Computed values

carbon substituted on a Si site at the CSL interface between C54-type TiSi2(001) and Ti-terminated TiN(111), 1.38 nm² per solute atom, 7:19 coincidence of surface unit cells, 4.2° in-plane rotation, strain in TiN of -3.1% and -3.6%, a-axis shortest and c-axis longest | RPBE (remark: not checked against measurements; an idealized interface, with no sites tried inside the TiN; the host has moments that may be an artifact; the interface was relaxed in a higher electronic state; the solute relaxes over 1 Å off that site) | segregation energy from its most stable form, off the lattice sites beside an empty Si site, in bulk TiSi2 (negative if bound) (most stable site): -2.14 eV
amorphous phase of In-Ga-Zn-O with 1:1:4 cation stoichiometry, Zn atom (bonded to 4 O; 3.00 Å from the defect) at an O vacancy (charge 0; the missing O was bonded to 3 Zn; nearest metals Zn at 1.6 Å, Zn at 1.7 Å, Zn at 2.1 Å, Zn at 3.0 Å and Zn at 3.0 Å) | r2SCAN (remark: not checked against measurements; a learned potential made the glass; with the core hole its sign may differ) | Zn 1s binding energy shift without final-state effects, relative to the Zn average in the defect-free film: -0.30 eV | initial-state contribution to the Zn 1s binding energy shift, referenced to the same atom with no defect present: 0.19 eV
amorphous phase of In-Ga-Zn-O with 1:1:2 cation stoichiometry, O atom (bonded to 2 Ga and 1 Zn; 3.45 Å from the defect) at interstitial H (charge -1; as a hydroxyl; nearest metals Ga at 2.3 Å, Zn at 2.4 Å, In at 3.0 Å, Ga at 3.1 Å and In at 3.1 Å) | HSE06 on r2SCAN geometries (remark: such values missed their lab check; a learned potential made the glass; it may ionize in a larger cell; metals trap two of the electrons, and in HSE06 such forms are almost never as stable as charge +1) | nuclear quadrupole coupling constant C_Q of ¹⁷O: 5.67 MHz
Cu diffusion along the Σ9 (221)[1-10] symmetric tilt grain boundary in fcc Ir | PBEsol (remark: the same calculation in r2SCAN missed its lab check) | segregation energy, E_seg, with respect to the most stable bulk site in Ir (negative for attraction): -0.22 eV
reaction Rh(EtCp)(chd)* → Rh(cyclo[CH2CHCHCHCHCH])(EtCp)* + H* on Rh(211) precovered with 1.1 (EtCp) per nm², 1.78 nm² cell, chd: 1,3-cyclohexadiene | rev-vdW-DF2 (remark: this method missed its lab check on clean surfaces' barriers) | TS energy vs. gas-phase reactant: -2.66 eV | ΔΔE_TS (covered − clean, each vs. gas phase): 0.42 eV
gas-phase dissociative ionization e⁻ + MnEt(CO)4 → Mn(CO)4 + C2H5⁺ + 2 e⁻ | B2GP-PLYP-D3(BJ)//ωB97X-D3(BJ) (remark: not checked against measurements; a ground state's spin is unsure; spin-contaminated) | 0 K thermochemical threshold energy: 11.32 eV
InP [F-43m], Fe on In's site at the In core of the 30° Shockley partial, Burgers vector 1/6⟨112⟩, line along ⟨110⟩, glide plane (111), core structure: glide set, with its core atoms paired along the line, one defect per 16.7 Å of line | r2SCAN (remark: not checked against measurements) | Fermi level above the bulk VBM at which the defect in the bulk changes between charge states 0 and -1: 0.71 eV
cubic In2O3, N_O center, spin state with total moment 2 μB for defect charge +3 and 1 μB for defect charge +2 | HISS (remark: such values missed their lab check) | reorganization energy in charge state +3, from the optimized geometry of charge state +2: 1.45 eV | S (q = +3, from the q = +2 geometry): 48 | effective vibrational energy ħΩ of the charge +3 state along the +3/+2 configuration coordinate: 28 meV | reorganization energy in charge state +2, from the optimized geometry of charge state +3: 1.54 eV | S (q = +2, from the q = +3 geometry): 47 | effective vibrational energy ħΩ of the charge +2 state along the +3/+2 configuration coordinate: 30 meV
C [Fd-3m], W on C's site at the 30° Shockley partial, Burgers vector 1/6⟨112⟩, line along ⟨110⟩, glide plane (111), core structure: glide set, with its core atoms paired along the line, one defect per 10.1 Å of line | r2SCAN | shortest interatomic distance to W at the core in charge state -2: 2.02 angstrom | Löwdin charge on W at the dislocation core in charge state -2: 0.98 e | distance from the dislocation core center to the most stable site, q = -2: 1.7 angstrom | excess Voronoi volume, in the undecorated dislocation core, of the lowest-energy site for defect charge -2: -2.7 %
SiH2I2/Ge(100)-(2×1) with OH and H on opposite ends of each dimer and every OH on the same side of the row, molecular adsorption, coverage 0.78 nm⁻² | r2SCAN+rVV10 (remark: at best metastable, as a reacted form is lower in r2SCAN+rVV10) | total Bader charge summed over the adsorbate atoms, net of nuclear charge: 0.06 e | VL shift upon adsorption: 0.73 eV
HfS2 (P-3m1) with Cl on 1.04% of the S sites (3.1×10²⁰ cm⁻³), bulk layered crystal, periodic array of neutral dopants, at the undoped r2SCAN+rVV10 lattice, no spin-orbit coupling | LAK on r2SCAN+rVV10 geometries (remark: not checked against measurements) | v_doped/v_undoped (band velocity at the Fermi surface, supercell folding corrected): 0.97 | spectral weight retained by the unfolded band at EF: 77 % | proportion of the band's wavefunction weight on Cl sites at E = EF: 0.2 % | wavefunction weight of the undoped band on the replaced atom at kF: 0.2 %
hydroxylated (0001) surface of hexagonal La2O3 with 10.0 OH groups per nm², C atom (in C6H16N2Zr; bonded to 3 H and N; one of 2 alike) of the adsorbed product of the step O-H* + O-Zr(NEtMe)3* → (O)2Zr(NEtMe)2* + HNEtMe (earlier: Zr(NEtMe)4 binds at O-H and loses NEtMe as HNEtMe), adsorption density 0.83 nm⁻² | HSE06 ΔSCF on r2SCAN+rVV10 geometries (remark: not checked against measurements; one of several forms of this termination; the surface is metastable, as it has a lower form; the product may have lower forms; a little less sure, as it converged slowly) | C 1s chemical shift relative to C bonded to 3 H and N in gaseous tetrakis(ethylmethylamido)zirconium, averaged over 4 such atoms: -1.73 eV
zinc-blende CdTe, H_i center, spin state with total moment 1 μB for defect charge 0 and 0 μB for defect charge -1 | DD-r2SCAN (remark: one charge is never the lowest (negative U); one vibration describes it poorly; such values missed their lab check) | S (q = 0, from the q = -1 geometry): 56 | effective vibrational energy ħΩ of the charge 0 state along the 0/-1 configuration coordinate: 12 meV | effective vibrational energy ħΩ of the charge -1 state along the 0/-1 configuration coordinate: 15 meV | 0 K emission peak width (FWHM) for capture of a VBM hole by the -1 charge state: 0.09 eV
scandium diffusing through bulk ruthenium | RPBE (remark: the same calculation in r2SCAN missed its lab check) | total activation energy for diffusion: 4.46 eV
Cu [Fm-3m], cleavage through a sheet of Ag on Cu sites in the (111) plane, 18.09 Ag per nm² or 1 per primitive cell of the plane, neutral cell, cut between atomic planes 2.06 Å apart, with Ag on the relaxed surface after cleaving | r2SCAN | vacuum work function (of the face with Ag): 4.7 eV
the reaction SiCl4* → SiCl3* + Cl* on Ni(111) | RPBE//rev-vdW-DF2 (remark: the reactant is unbound in this method, so this means little) | barrier height from the adsorbed reactant to the transition state: 0.89 eV
ZrO2 in the polar orthorhombic Pca2_1 phase, film orientation (011), biaxial strain 0%, switching mode uniform, path via tetragonal | PBEsol (remark: the same calculation in r2SCAN+rVV10 missed its lab check; real films switch at far lower fields) | forward intrinsic coercive field (maximum-slope estimate from the switching path): 10.6 MV/cm | ideal coercive field from the steepest point of the switching energy profile, backward: 10.7 MV/cm
nonstoichiometric perovskite SrZrO3 missing 1 Sr and 1 O per 8-formula-unit supercell, lowest-energy ordering sampled, stress-free Pm structure | r2SCAN+rVV10 (remark: not checked against measurements) | average bond length at the Sr sites: 2.670 angstrom | shortest nearest-neighbour bond length at Sr sites: 2.493 angstrom | effective number of neighbours coordinating strontium: 7.9 | greatest distance of any Sr atom from its ideal site: 0.30 angstrom | average bond length at the Zr sites: 2.080 angstrom | shortest nearest-neighbour bond length at Zr sites: 1.972 angstrom
Ti2N [P42/mnm], anti-rutile-type structure, in tension along [100], other stresses relaxed | r2SCAN | lateral strain in the [010] direction at 1% elongation: -0.6 % | lateral strain in the [010] direction at 2.5% elongation: -1.5 % | lateral strain in the [010] direction at 5% elongation: -2.7 % | lateral strain in the [010] direction at 7.5% elongation: -3.7 % | lateral strain in the [010] direction at 10% elongation: -4.5 % | lateral strain in the [010] direction at 12.5% elongation: -5.1 %
amorphous Ga-Zn-O with Ga:Zn = 1:5, Zn atom (bonded to 4 O at 1.92 to 2.00 Å), quenched structure 5, no defects | r2SCAN with semicore states (remark: such values missed their lab check; a learned potential made the glass) | ⁶⁷Zn C_Q: -12.7 MHz
slab of Pca2_1 Hf0.5Zr0.5O2(111) in contact on both sides with the (111) surface of short-circuited iridium electrodes, 6 cation planes thick, ordered alloy, fcc Ir strained to fit the film, abrupt single-domain model, polarization counted from cubic fluorite, polarized from bottom to top, with one O vacancy just above cation plane 5 from the bottom (by its place in the cubic fluorite), on a site that is threefold in the bulk, one per 45 Å², neutral cell, planes counted from the interface that the polarization points away from | r2SCAN+rVV10 (remark: not checked against measurements; the vacancy moved to another sort of site, and these values are for that one) | DOS at the Fermi level in cation layer 1: 0.053 per eV per cation | DOS at the Fermi level in cation layer 2: 0.0032 per eV per cation | DOS at the Fermi level in cation layer 3: 0.00018 per eV per cation | DOS at the Fermi level in cation layer 4: 0.00024 per eV per cation | DOS at the Fermi level in cation layer 5: 0.0045 per eV per cation | DOS at the Fermi level in cation layer 6: 0.084 per eV per cation
wurtzite ZnO [P63mc], Ga on Zn's site next to N on O's site, charge +1, spin 1/2, about Cs symmetry | r2SCAN on HSE06 geometries | sum of Ga atomic spin populations: 0.00 electrons | sum of N atomic spin populations: 0.61 electrons | sum of O atomic spin populations: 0.27 electrons | sum of Zn atomic spin populations: 0.13 electrons
α-quartz GeO2, (H_i + H_i) complex, charge 0, C2 symmetry, atom: one of the defect's two H, with 1 H as neighbours | r2SCAN | on-site force constant along the stiffest axis (all other atoms fixed): 37.2 eV/Å² | on-site force constant along the intermediate principal axis (all other atoms fixed): 1.85 eV/Å² | on-site force constant along the softest direction (all other atoms fixed): 0.84 eV/Å² | EZP(H) − EZP(D) in the harmonic approximation: 64 meV
single Ir adatom on one-layer WSe2 | transition-state theory on rev-vdW-DF2 with r2SCAN+rVV10's prefactor (remark: the same calculation in r2SCAN+rVV10 missed its lab check on barriers) | adatom hop rate per path along the easy diffusion direction at 25 °C: 1.9e-06 s⁻¹ | adatom hop rate per path along the easy diffusion direction at 100 °C: 0.012 s⁻¹ | adatom hop rate per path along the easy diffusion direction at 250 °C: 250 s⁻¹ | adatom hop rate per path along the easy diffusion direction at 400 °C: 63000 s⁻¹